Computed values

compound	symmetry	case	method	result
orthorhombic Al2Cu	Cmmm	(010) facet, 11.6 Å film	PW91	work function 4.47 eV
monoclinic Sn2GeSe6	C2/m	2D form, 1 layer	PBE+D3(BJ)	calculated band gap E_g 0.36 eV
orthorhombic SnHfS4	Imma	-	PET-OMAD-S (machine-learned potential)	lowest zone-centre optic mode frequency (negative when imaginary) 41.89 cm⁻¹
rhombohedral NiCoSi4	R-3m	(11-20) facet, 7.5 Å film	PET-OMat-S (machine-learned potential)	surface energy γ 1.46 J/m^2
MnNiAl	P63/mmc	(11-20) surface, 6.2 Å film	PBE	magnetic moment 1.20 μB/atom
cubic WAg	Pm-3m	-	EAM (force field)	mixing energy relative to W and Ag in the Im-3m structure 801.2 meV atom⁻¹
WSiC2	P63mc	neutral W interstitial, 32-atom cell	PBE	maximum host-atom displacement 1.605 Å
tetragonal LiOH	P4/nmm	neutral H_i center, 48-atom cell	PBEsol+D3(BJ)	calculated max. energy gap near E_F 3.745 eV; calculated occupied-unoccupied gap 0.000 eV